Crystal & Case & Method & Remark & Transition-state energy referenced to the reactants at infinite separation [eV] & Activation energy E$_{a}$ referenced to the adsorbed state [eV] & Reaction energy to the adsorbed products, relative to the separated reactants [eV] & E(separated products) − E(separated reactants) [eV] \\
\hline
a-SiO$_{2}$ with an OH site density of 4.1 sites/nm² & reaction O-H* + MoO2Cl2 → O-MoO2Cl* + HCl at a full inhibitor layer of aniline (bound by aniline + OH* → C6H6N* + H2O; 3.4 per nm²), less one molecule per cell,, 1.45 nm² surface unit cell & optB88-vdW//r2SCAN+rVV10 & not checked against measurements; one patch of a glass that a learned potential made; the slab has a lower form & 0.14 & 0.95 & -0.26 & 0.02 \\